{"compound": "aqueous silicon nitride etch step in which water breaks the Si-N bond of the model cluster Si(OH)₃-NH₂ with the help of ethylene diamine", "system": "3 further explicit waters, etchant at 1 mol/L, associative path", "method": "ωB97M-V/C-PCM//B3LYP-D4", "remark": "this method missed its lab check; ωB97M-V's Si-N barriers are far below those from measured etch rates", "Gibbs free energy of activation ΔG‡ at 25 °C for the greatest climb from the reactants or any previously reached minimum [kJ/mol]": 42.3, "common logarithm of the transition-state theory (TST) rate per bond per second in 1 molar etchant at 25 °C": 5.4}
{"compound": "reaction in water in which peracetic acid oxidizes the Si–Si bond of SiH₂(OH)–Si(OH)₃ (a molecular model of silicon)", "system": "3 further explicit waters, etchant at 1 mol/L, multistep oxidation", "method": "PBE0-D3(BJ)/SMD//B3LYP-D4", "remark": "this method missed its lab check", "Gibbs free energy of activation ΔG‡ at 25 °C for the greatest climb from the reactants or any previously reached minimum [kJ/mol]": 70.6, "common logarithm of the transition-state theory (TST) rate per bond per second in 1 molar etchant at 25 °C": 0.4}
{"compound": "aqueous cleavage of the Si-Br bond of Si(SiH3)3-Br (a cluster model of silicon after a halogen's etch) by water (helped by F⁻)", "system": "3 further explicit waters, etchant at 1 mol/L, an alternative to the lowest path found, direct path with no adduct", "method": "LC-ωPBE-D3(BJ)/SMD//B3LYP-D4", "remark": "this method missed its lab check; rough, as a constrained structure stands in for a saddle", "Gibbs free energy of activation ΔG‡ at 25 °C for the greatest climb from the reactants or any previously reached minimum [kJ/mol]": 32.6}
{"compound": "HF₂⁻-mediated Si–N bond breaking in the Si(NH₂)₂F-NHSiH₃ cluster model of silicon nitride in water", "system": "3 further explicit waters, etchant at 1 mol/L, an alternative to the lowest path found, associative path", "method": "PBE0-D3(BJ)/SMD//B3LYP-D4", "remark": "this method missed its lab check; ωB97M-V's Si-N barriers are far below those from measured etch rates", "Gibbs free energy of activation ΔG‡ at 25 °C for the greatest climb from the reactants or any previously reached minimum [kJ/mol]": 61.6}